| Compound | Space group | System | Method | Remark | Result |
|---|---|---|---|---|---|
| Mo2W4C3 | Cm, no. 8 | neutral V_W defect (site 1 of 3), 27-atom host supercell, chemical potentials taken from the elemental phases | PBEsol | - | formation energy 2.09 eV |
| (010)-oriented SnCsFBr2 surface | P21/m, no. 11 | t_film = 8.7 Å | r²SCAN+D3(BJ)+SOC | doubtful: the cells may differ in a second way, such as a distortion that only some of them made, so their differences needn't come from the stated change | computed smallest direct gap 3.522 eV |
| KAsF4 | C2, no. 5 | - | B1WC | - | median energy of the optical transitions 12.43 eV |
| CuScSrTe3 | Cmcm, no. 63 | neutral Cu_Te defect (3-fold site), 36-atom host supercell, chemical potentials taken from the elemental phases | LDA | doubtful: it includes the strain energy of another functional's geometry | formation energy 3.33 eV |